DFT results

perovskite SrTiO$_{3}$:Zn,Nb (1 Zn_Ti + 2 Nb_Ti per 4 f.u.) (lowest arrangement found, stress-free, space group P1, pseudocubic axes a ≤ b ≤ c) was studied in LDA (remark: the same calculation in PBEsol on the r2SCAN+rVV10 structure missed its lab check), where its optical dielectric constant ε$_{opt}$ (E ∥ a) equals 5.38, its relative permittivity at optical frequencies for E ∥ b equals 5.37 and its c-axis electronic dielectric constant equals 5.41.
Within PBEsol on r2SCAN+rVV10 geometries, perovskite SrZrO3 ((001) film at -1% biaxial strain, space group P21/m, pseudocubic axes a ≤ b) (remark: this method missed its lab check) is found to have an optical dielectric constant ε$_{opt}$ (E ∥ a) of 4.67, a relative permittivity at optical frequencies for E ∥ b of 4.65 and a c-axis electronic dielectric constant of 4.68.
rutile TiO2 with 2 Al for Ti and 1 O vacancy in 8 formula units (lowest arrangement found, (101) film at +1% biaxial strain, space group P1, the ideal rutile cell's axes) was studied in LDA (remark: the same calculation in PBEsol on the r2SCAN+rVV10 structure missed its lab check), where its optical dielectric constant ε$_{opt}$ (E ∥ a) equals 5.55, its relative permittivity at optical frequencies for E ∥ b equals 5.58 and its c-axis electronic dielectric constant equals 6.53.
Within PBEsol on r2SCAN+rVV10 geometries, a periodic (111) heterostructure of alternating B1-phase MgO and BeO layers (4 and 2 cation planes in turn, stress-free, space group P1, pseudocubic axes a ≤ b ≤ c) (remark: this method missed its lab check; the rock-salt cell is partly reconstructed; functionals give different space groups) is found to have an optical dielectric constant ε$_{opt}$ (E ∥ a) of 3.17, a relative permittivity at optical frequencies for E ∥ b of 3.17 and a c-axis electronic dielectric constant of 3.17.